* 2H-tungsten diselenide [P63/mmc], Au(W) defect: r²SCAN+rVV10 with HSE06 band edges (remark: spin-orbit coupling matters here, and is left out; less sure for a partly filled d or f shell) transition level above valence band (+1/0) 0.30 eV, transition level below conduction band (+1/0) 1.21 eV, transition level above valence band (0/-1) 0.89 eV, transition level below conduction band (0/-1) 0.62 eV
* vacancy-compensated Y-doped HfO2 (monoclinic, P21/c) with 6.25% Y on cation sites and 1.56% vacancies on O sites, 0% biaxial strain relative to the polar phase's (001) plane, lowest-energy orientation for this phase, one Hf30Y2O63 SQS cell: HSE06 on r²SCAN+rVV10 geometries (remark: not checked against measurements) computed band gap (counting any defect levels) 5.2 eV